PET-MAD-S 1.6 (machine-learned potential) predicts that orthorhombic ordered Nb₀.₇₅Ta₀.₂₅O₂ (space group C222, no. 21) (applied [100]–[001] shear of +0.75%) has an elastic strain energy of 0.456 meV per atom and a τ of 1.636 GPa.
DFT (PBEsol) predicts that InGaSeTe (space group Ima2) (-1.2% biaxial strain in the (001) plane) has an elastic strain energy of 1.611 meV per atom and a ⟨σ_∥⟩ (tension positive) of -0.759 GPa.
PET-OMat-S (machine-learned potential) predicts that a sheet of TiSTe (+0.75% uniaxial strain in its plane, at right angles to a shortest lattice vector) has an elastic strain energy of 0.335 meV per atom and a uniaxial stress (tension positive) of 0.395 N/m.
PET-OMat-S (machine-learned potential) predicts that corundum-type Ga₂O₃ ((0001)-plane biaxial strain: +2%) has an elastic strain energy of 10.22 meV per atom and a ⟨σ_∥⟩ (tension positive) of 7.898 GPa.